Computed values

| Formula | System | Method | Remark | Result |
|---|---|---|---|---|
| additional H atom in a-Ti₄₂C₁₇N₄₁ | mean across simulation boxes, uncorrected for zero-point motion | PBEsol on rescaled r2SCAN geometries | not checked against measurements; a learned potential made the glass | solution energy per atom at the most stable site relative to H₂ gas -0.68 eV |
| an extra S atom in amorphous TiN | in one cell, at the most stable site, with nearby atoms Ti 2.39, Ti 2.50, Ti 2.53, Ti 2.55, Ti 2.62, Ti 2.71 Å away, without zero-point energy | r²SCAN | not checked against measurements; a site's energy may be too low, if the glass itself settled; a most stable site has a host atom moved to another place, and a lower one may have been missed; a learned potential made the glass | energy change per atom on dissolving from triplet S₂ gas into the most stable site -3.45 eV |
| additional Br atom in a-Ti₃₇Al₂₇C₃₆ | in one cell, at the most stable site, with nearby atoms Al 2.51, Ti 2.62, Ti 2.66, Ti 2.74 Å away, without zero-point energy | PBEsol on rescaled r2SCAN geometries | not checked against measurements; the glass itself settled at a site, which makes this unsure; a most stable site has a host atom moved to another place, and a lower one may have been missed; a learned potential made the glass | solution energy per atom at the most stable site relative to Br₂ gas -0.33 eV |
| an extra C atom in amorphous TiN | in one cell, at the most stable site, with nearby atoms Ti 2.00, Ti 2.11, Ti 2.12, Ti 2.16, Ti 2.51 Å away, without zero-point energy | PBEsol on rescaled r2SCAN geometries | not checked against measurements; a site's energy may be too low, if the glass itself settled; a most stable site has a host atom moved to another place, and a lower one may have been missed; a learned potential made the glass | solution energy at the most stable site per atom, relative to diamond -0.12 eV |
| additional Cl atom in a-Ti₃₅Si₂₂N₄₃ | mean across simulation boxes, uncorrected for zero-point motion | PBEsol on rescaled r2SCAN geometries | not checked against measurements; a site's energy may be too low, if the glass itself settled; a most stable site has a host atom moved to another place, and a lower one may have been missed; the glass itself settled at a site, which makes this unsure; a learned potential made the glass | solution energy per atom at the most stable site relative to Cl₂ gas -1.70 eV |
| additional B atom in a-TiSi | in one cell, at the most stable site, with nearby atoms Si 2.06, Si 2.08, Ti 2.19, Ti 2.26, Ti 2.27, Ti 2.37, Ti 2.38 Å away, without zero-point energy | r²SCAN | not checked against measurements; a learned potential made the glass | solution energy per solute atom at the energetically preferred site, with respect to α-rhombohedral boron -0.76 eV |
| additional O atom in a-Ti₃₈B₂₅N₃₇ | mean across simulation boxes, uncorrected for zero-point motion | RPBE on rescaled r2SCAN geometries | not checked against measurements; a cell of the glass isn't fully settled; a most stable site has a host atom moved to another place, and a lower one may have been missed; a site's energy may be too low, if the glass itself settled; a learned potential made the glass | energy change per atom on dissolving from triplet O₂ gas into the most stable site -3.97 eV |
| additional Ar atom in a-Ti₃₇Al₂₇C₃₆ | in one cell, at the most stable site, with nearby atoms Al 2.72, Ti 2.78, Ti 2.90, C 2.94, Al 3.07, C 3.08, C 3.08, Ti 3.22, Ti 3.55 Å away, without zero-point energy | r²SCAN | not checked against measurements; a site's energy may be too low, if the glass itself settled; a most stable site has a host atom moved to another place, and a lower one may have been missed; a learned potential made the glass | solution energy at the most stable site per atom, from Ar gas 3.74 eV |
| additional F atom in a-Ru₃₇Ta₃₇N₂₆ | in one cell, at the most stable site, with nearby atoms Ta 2.21, Ta 2.22, N 2.53, Ta 2.55 Å away, without zero-point energy | PBEsol on rescaled r2SCAN geometries | not checked against measurements; a learned potential made the glass | solution energy per atom at the most stable site relative to F₂ gas -3.95 eV |
| an extra H atom in amorphous Ta4N | in one cell, at the most stable site, with nearby atoms Ta 1.95, Ta 1.98, Ta 2.06, Ta 2.09 Å away, without zero-point energy | PBEsol on rescaled r2SCAN geometries | not checked against measurements; a learned potential made the glass | solution energy per atom at the most stable site relative to H₂ gas -0.59 eV |
| additional Cl atom in a-Ta₇₅Si₂₅ | one periodic cell, energetically preferred site, d(Ta) = 2.39, 2.44, 2.51, 2.51, 2.60, 2.80 Å, ZPE-uncorrected | RPBE on rescaled r2SCAN geometries | not checked against measurements; a most stable site has a host atom moved to another place, and a lower one may have been missed; a learned potential made the glass | solution energy per atom at the most stable site relative to Cl₂ gas 1.41 eV |
| additional F atom in a-Ta₅₀Si₂₀N₃₀ | in one cell, at the most stable site, with nearby atoms Ta 2.07, Si 2.48, Ta 2.63 Å away, without zero-point energy | RPBE on rescaled r2SCAN geometries | not checked against measurements; the glass itself settled at a site, which makes this unsure; a learned potential made the glass | solution energy per atom at the most stable site relative to F₂ gas -3.09 eV |
| additional He atom in a-Ta₄N₅ | in one cell, at the most stable site, with nearby atoms N 2.29, N 2.32, N 2.42, N 2.46, N 2.48, N 2.49, Ta 2.63, Ta 2.67, Ta 2.79, Ta 2.81, Ta 3.10, Ta 3.23, Ta 3.23 Å away, without zero-point energy | RPBE on rescaled r2SCAN geometries | not checked against measurements; a cell of the glass isn't fully settled; a learned potential made the glass | solution energy at the most stable site per atom, from He gas 1.05 eV |
| an extra Ar atom in amorphous MoN | in one cell, at the most stable site, with nearby atoms Mo 2.82, Mo 2.86, N 2.92, N 2.96, N 3.10, N 3.21, N 3.23, Mo 3.31, Mo 3.35, Mo 3.39, Mo 3.43 Å away, without zero-point energy | PBEsol on rescaled r2SCAN geometries | not checked against measurements; the glass itself settled at a site, which makes this unsure; a most stable site has a host atom moved to another place, and a lower one may have been missed; a learned potential made the glass | solution energy at the most stable site per atom, from Ar gas 2.60 eV |
| additional Cl atom in a-Ta₄N₅ | one cell, most stable site, distances to neighboring Ta atoms 2.41, 2.74, 2.81 and 2.99 Å, without ZPE correction | r²SCAN | not checked against measurements; a most stable site has a host atom moved to another place, and a lower one may have been missed; a learned potential made the glass | solution energy per atom at the most stable site relative to Cl₂ gas -1.77 eV |
| additional Cl atom in a-Mo₂C | one supercell, lowest-energy site, Mo at 2.35, 2.40, 2.42, 2.47 and 2.52 Å, without ZPE | RPBE on rescaled r2SCAN geometries | not checked against measurements; a site's energy may be too low, if the glass itself settled; a most stable site has a host atom moved to another place, and a lower one may have been missed; a learned potential made the glass | solution energy per atom at the most stable site relative to Cl₂ gas 1.03 eV |
| additional Ar atom in a-Ta₃₆Si₁₄N₅₀ | in one cell, at the most stable site, with nearby atoms N 2.55, N 2.57, N 2.80, N 2.81, Si 2.82, N 2.85, Si 2.89, Ta 3.05, Ta 3.14, Ta 3.25, Ta 3.41, Ta 3.55, Ta 3.74, Ta 3.88 Å away, without zero-point energy | RPBE on rescaled r2SCAN geometries | not checked against measurements; a learned potential made the glass | solution energy at the most stable site per atom, from Ar gas 3.62 eV |